Simulation summary

compound, case, functional, remark, result
Cu(C₂H₇NO)(H₂O)₂+ + C₂H₇NO = Cu(C₂H₇NO)₂+ + 2 H₂O (in water), "ligand, in any protonation state: ethanolamine", DLPNO-CCSD(T)/CBS//B3LYP-D4 plus ωB97M-V/SMD solvation with no outer waters, the same calculation in ωB97M-V/SMD missed its lab check; the method's mean absolute error on like measurements is 9.5 log units, log₁₀ K_bind (25 °C) 9.8
the aqueous equilibrium [Sn(H2O)5]²⁺ + C5H7O2⁻ ⇌ [Sn(C5H7O2)(H2O)2]⁺ + 3 H2O, "ligand, in any protonation state: acetylacetonate", PBE0-D3(BJ)/SMD//B3LYP-D4 with 12 explicit outer waters, the same calculation in ωB97M-V/SMD missed its lab check; the method's mean absolute error on like measurements is 2.2 log units, log₁₀ K_bind (25 °C) 7.1
the aqueous equilibrium [Pt(NH3)2(H2O)2]²⁺ + NH3 ⇌ [Pt(NH3)3(H2O)]²⁺ + H2O, -, ωB97M-V/SMD//B3LYP-D4 with no outer waters, this method missed its lab check; the method's mean absolute error on like measurements is 8.1 log units, log₁₀ K_bind (25 °C) 13.4; standard molar Gibbs energy of reaction at 25 °C -76.4 kJ mol⁻¹
reaction [SnCl₂(H₂O)₂] + Cl⁻ ⇌ [SnCl₃]⁻ + 2 H₂O in aqueous solution, -, PBE0-D3(BJ)/SMD//B3LYP-D4 with 12 explicit outer waters, the same calculation in ωB97M-V/SMD missed its lab check; the method's mean absolute error on like measurements is 2.2 log units, log₁₀ K_bind (25 °C) 2.9
the aqueous equilibrium [Co(H2O)6]²⁺ + C4H13N3 ⇌ [Co(C4H13N3)(H2O)3]²⁺ + 3 H2O, "ligand, in any protonation state: diethylenetriamine", LC-ωPBE-D3(BJ)/SMD//B3LYP-D4 with no outer waters, the same calculation in ωB97M-V/SMD missed its lab check; the method's mean absolute error on like measurements is 8.8 log units, log₁₀ K_bind (25 °C) 22.6
complex formation equilibrium [Fe(H₂O)₆]³⁺ + C₄H₄O₆²⁻ ⇄ [Fe(C₄H₄O₆)(H₂O)₄]⁺ + 2 H₂O in aqueous medium, "ligand, in any protonation state: L-tartrate", PBE0-D3(BJ)/SMD//B3LYP-D4 with no outer waters, the same calculation in ωB97M-V/SMD missed its lab check; the method's mean absolute error on like measurements is 8.8 log units, log₁₀ K_bind (25 °C) 24.6
reaction of [Ru(H₂O)₆]²⁺ with C₂H₄NO₂⁻ in water to give [Ru(C₂H₄NO₂)(H₂O)₄]⁺ and 2 H₂O, "ligand, in any protonation state: glycinate", ωB97M-V/SMD//B3LYP-D4 with 12 explicit outer waters plus a DLPNO-CCSD(T) correction found without them, the same calculation in ωB97M-V/SMD missed its lab check; the method's mean absolute error on like measurements is 2.3 log units; a structure keeps a stray imaginary mode, log₁₀ K_bind (25 °C) 13.2
the aqueous equilibrium [Zn(H2O)6]²⁺ + C5H7O2⁻ ⇌ [Zn(C5H7O2)(H2O)4]⁺ + 2 H2O, "ligand, in any protonation state: acetylacetonate", DLPNO-CCSD(T)/CBS//B3LYP-D4 plus ωB97M-V/SMD solvation with no outer waters, the same calculation in ωB97M-V/SMD missed its lab check; the method's mean absolute error on like measurements is 9.5 log units, log₁₀ K_bind (25 °C) 14.4
[Ni(NO₃)₂(H₂O)₄](aq) + NO₃⁻(aq) ⇌ [Ni(NO₃)₃(H₂O)₃]⁻(aq) + H₂O, "ligand, in any protonation state: nitrate", PBE0-D3(BJ)/SMD//B3LYP-D4 with no outer waters, the same calculation in ωB97M-V/SMD missed its lab check; the method's mean absolute error on like measurements is 8.8 log units, log₁₀ K_bind (25 °C) -0.4
the aqueous equilibrium [Zn(H2O)6]²⁺ + C3H6NO2⁻ ⇌ [Zn(C3H6NO2)(H2O)4]⁺ + 2 H2O, "ligand, in any protonation state: β-alaninate", PBE0-D3(BJ)/SMD//B3LYP-D4 with no outer waters, the same calculation in ωB97M-V/SMD missed its lab check; the method's mean absolute error on like measurements is 8.8 log units, log₁₀ K_bind (25 °C) 13.2
formation of [Ir(NH₃)₄(H₂O)₂]³⁺ from [Ir(NH₃)₃(H₂O)₃]³⁺ and NH₃ in water with loss of H₂O, -, PBE0-D3(BJ)/SMD//B3LYP-D4 with no outer waters, the same calculation in ωB97M-V/SMD missed its lab check; the method's mean absolute error on like measurements is 8.8 log units, log₁₀ K_bind (25 °C) 12.8
aqueous equilibrium [Sc(H2O)7]³⁺ + F⁻ ⇌ [ScF(H2O)5]²⁺ + 2 H2O, -, ωB97M-V/SMD//B3LYP-D4 with 12 explicit outer waters, this method missed its lab check; the method's mean absolute error on like measurements is 1.8 log units, log₁₀ K_bind (25 °C) 5.4; standard molar Gibbs energy of reaction at 25 °C -30.9 kJ mol⁻¹
[Mg(H₂O)₆]²⁺(aq) + NH₂OH(aq) ⇌ [Mg(NH₂OH)(H₂O)₅]²⁺(aq) + H₂O, "ligand, in any protonation state: hydroxylamine", ωB97M-V/SMD//B3LYP-D4 with no outer waters, this method missed its lab check; the method's mean absolute error on like measurements is 8.1 log units, log₁₀ K_bind (25 °C) -1.3; standard molar Gibbs energy of reaction at 25 °C 7.6 kJ mol⁻¹
complex formation equilibrium [Al(H₂O)₆]³⁺ + C₆H₄O₂²⁻ ⇄ [Al(C₆H₄O₂)(H₂O)₄]⁺ + 2 H₂O in aqueous medium, "ligand, in any protonation state: catecholate", PBE0-D3(BJ)/SMD//B3LYP-D4 with no outer waters, the same calculation in ωB97M-V/SMD missed its lab check; the method's mean absolute error on like measurements is 8.8 log units, log₁₀ K_bind (25 °C) 41.0
[Fe(NH₃)₅(H₂O)]²⁺(aq) + NH₃(aq) ⇌ [Fe(NH₃)₆]²⁺(aq) + H₂O, -, PBE0-D3(BJ)/SMD//B3LYP-D4 with no outer waters, the same calculation in ωB97M-V/SMD missed its lab check; the method's mean absolute error on like measurements is 8.8 log units, log₁₀ K_bind (25 °C) 1.9
displacement of 2 H₂O from [Mn(H₂O)₆]²⁺(aq) by C₆H₄O₂²⁻(aq) to form [Mn(C₆H₄O₂)(H₂O)₄](aq), "ligand, in any protonation state: catecholate", PBE0-D3(BJ)/SMD//B3LYP-D4 with no outer waters, the same calculation in ωB97M-V/SMD missed its lab check; the method's mean absolute error on like measurements is 8.8 log units, log₁₀ K_bind (25 °C) 22.3
solution-phase equilibrium C₂H₇NO + [Co(C₂H₇NO)(H₂O)₄]²⁺ ⇌ [Co(C₂H₇NO)₂(H₂O)₂]²⁺ + 2 H₂O (solvent: water), "ligand, in any protonation state: ethanolamine", ωB97M-V/SMD//B3LYP-D4 with no outer waters, this method missed its lab check; the method's mean absolute error on like measurements is 8.1 log units, log₁₀ K_bind (25 °C) 5.8; standard molar Gibbs energy of reaction at 25 °C -33.1 kJ mol⁻¹
[Fe(H₂O)₆]²⁺(aq) + C₃H₄N₂(aq) ⇌ [Fe(C₃H₄N₂)(H₂O)₅]²⁺(aq) + H₂O, "ligand, in any protonation state: imidazole", ωB97M-V/SMD//B3LYP-D4 with no outer waters, this method missed its lab check; the method's mean absolute error on like measurements is 8.1 log units, log₁₀ K_bind (25 °C) 2.8; standard molar Gibbs energy of reaction at 25 °C -15.8 kJ mol⁻¹
the aqueous equilibrium [In(H2O)6]³⁺ + CH3S⁻ ⇌ [In(CH3S)(H2O)5]²⁺ + H2O, "ligand, in any protonation state: methanethiolate", r2SCAN-D4/SMD//B3LYP-D4 with 12 explicit outer waters, the same calculation in ωB97M-V/SMD missed its lab check; the method's mean absolute error on like measurements is 1.9 log units; a structure keeps a stray imaginary mode, log₁₀ K_bind (25 °C) 11.3
conversion of [Cu(H₂O)₆]²⁺ to [CuI(H₂O)₄]⁺ in water by uptake of one I⁻ ion and loss of 2 H₂O, -, ωB97M-V/SMD//B3LYP-D4 with 12 explicit outer waters, this method missed its lab check; the method's mean absolute error on like measurements is 1.8 log units, log₁₀ K_bind (25 °C) 1.2; standard molar Gibbs energy of reaction at 25 °C -6.6 kJ mol⁻¹
formation of [In(CH₄N₂O)(H₂O)₅]³⁺ from [In(H₂O)₆]³⁺ and CH₄N₂O in water with loss of H₂O, "ligand, in any protonation state: urea", LC-ωPBE-D3(BJ)/SMD//B3LYP-D4 with no outer waters, the same calculation in ωB97M-V/SMD missed its lab check; the method's mean absolute error on like measurements is 8.8 log units, log₁₀ K_bind (25 °C) 2.2
formation of [Co(NH₃)₆]³⁺ from [Co(NH₃)₅(H₂O)]³⁺ and NH₃ in water with loss of H₂O, -, ωB97M-V/SMD//B3LYP-D4 with 12 explicit outer waters plus a DLPNO-CCSD(T) correction found without them, the same calculation in ωB97M-V/SMD missed its lab check; the method's mean absolute error on like measurements is 2.3 log units, log₁₀ K_bind (25 °C) 6.4
stepwise complex formation reaction [BiCl(H₂O)₇]²⁺ + Cl⁻ ⇌ [BiCl₂(H₂O)₆]⁺ + H₂O in aqueous medium, -, ωB97M-V/SMD//B3LYP-D4 with 12 explicit outer waters, this method missed its lab check; the method's mean absolute error on like measurements is 1.8 log units, log₁₀ K_bind (25 °C) 0.0; standard molar Gibbs energy of reaction at 25 °C -0.3 kJ mol⁻¹
the aqueous equilibrium [Cu(H2O)6]²⁺ + Br⁻ ⇌ [CuBr(H2O)4]⁺ + 2 H2O, -, PBE0-D3(BJ)/SMD//B3LYP-D4 with no outer waters, the same calculation in ωB97M-V/SMD missed its lab check; the method's mean absolute error on like measurements is 8.8 log units, log₁₀ K_bind (25 °C) 10.5